Computed values

crystal & symmetry & case & theory & remark & result \\
\hline
rhombohedral InGa₃Sb₄ & R3m & neutral vacancy on the antimony sublattice (site 8 of 8), 48-atom cell & SOGGA & - & computed energy gap between occupied and unoccupied states 0.000 eV \\
hexagonal Hg & P6₃/mmc & cadmium at a substitutional site (site 1 of 2), 2.78% Cd & r2SCAN & - & computed energy gap between occupied and unoccupied states 0.000 eV \\
PbSnSSe & P2/m & neutral Sn-on-S antisite, 32-atom cell & PBEsol & - & computed energy gap between occupied and unoccupied states 0.000 eV \\
tetragonal BaTiNiAs₂ & I4̄m2 & neutral nickel on the titanium site, 25-atom cell & r²SCANh & doubtful: the moment doesn't fit the electron count, so bands are partly filled on this k-mesh & computed energy gap between occupied and unoccupied states 0.000 eV; net spin magnetisation per cell 3.75 Bohr magnetons; largest local spin magnetic moment μ_spin 0.763 Bohr magnetons \\
NbVO5 & Pnma & Cd substituting for V, 1 in 4 & HSE06 & - & computed energy gap between occupied and unoccupied states 1.632 eV; net spin magnetisation per cell 3 Bohr magnetons; largest local spin magnetic moment μ_spin 1.102 Bohr magnetons \\
rhombohedral In₄Al₃PAs₆ & R3m & neutral vacancy on the arsenic sublattice (site 4 of 6), 42-atom cell & PBEsol & doubtful: it relaxed to a cell whose proportions differ from the given one's by over 8% & computed energy gap between occupied and unoccupied states 0.000 eV \\
Ga4As3Sb & P1 & Si substituting for Ga (site 8 of 8), 1 in 16 & HSE06 & - & computed energy gap between occupied and unoccupied states 0.000 eV \\
orthorhombic Pb₈Se₃Te₅ & Pmm2 & neutral vacancy on the tellurium sublattice (site 1 of 3), 32-atom cell & PBEsol & - & computed energy gap between occupied and unoccupied states 0.000 eV \\